AM05 gives Y2Pd5PtSi (Cm) (remark: doubtful: it includes the strain energy of another functional's geometry) an energy of mixing from Y2Pt6Si and Y2Pd6Si in the R-3m structure of -8.504 meV/atom.